Calculated properties

At the r2SCAN level, an O atom (bonded to 2 In, 1 Ga and 1 Zn; 2.37 Å from the defect) at an O vacancy holding one H (charge -1; as H on metal; the missing O was bonded to 1 In, 2 Ga and 1 Zn; nearest metals Ga at 2.0 Å, Zn at 2.0 Å, Ga at 2.2 Å, In at 2.4 Å and Zn at 3.3 Å) in glassy InGaZnO₄ (remark: such values missed their lab check; a learned potential made the glass; it may ionize in a larger cell; metals trap two of the electrons, and in HSE06 such forms are almost never as stable as charge +1) shows a ¹⁷O C_Q of -4.93 MHz and an EFG tensor asymmetry of 0.42.
According to r²SCAN with HSE06 band edges + a hydrogenic model with r²SCAN's band mass, C on In's site in bixbyite In2O3 (space group Ia-3) (on the 24d site with 6 O neighbours at a mean 2.19 Å) (remark: the host's gap may be too narrow; this method missed its lab check) has an E(+/0) - E_VBM of 2.58 eV and an E_CBM - E(+/0) of 0.03 eV.
At the PBE0-D3(BJ)//ωB97X-D3(BJ) level, the gas-phase reaction SiCl(CH3)3 + cyclo[CH2SiH2CH2SiH2] → Si(CH3)3(CH2SiH2CH2SiH2Cl) (second reactant: a molecular model of a carbosilane ring of two Si; surface modeled: a low-k organosilicate) (remark: not checked against measurements) shows a reaction enthalpy ΔH_r (298 K) of -78.0 kJ mol⁻¹.
At the HSE06 ΔSCF on r²SCAN+rVV10 geometries level, an F atom (bonded to C of the surface) of reacted ClF3 (split into ClF (with no bond to the surface), CH3F (with CH3 from the slab, with no bond to the surface) and F (on Si)) on amorphous SiO₂ with a surface Si-CH₃ density of 4.1 nm⁻² (areal coverage of 0.69 per square nanometer) (remark: its lab check passed, but had no case like this; one small patch, and a learned potential made the glass; other products may be lower) shows a F 1s BE (vs. E_vac of the adsorbate-free surface, one-point calibration to experiment) of 691.14 eV.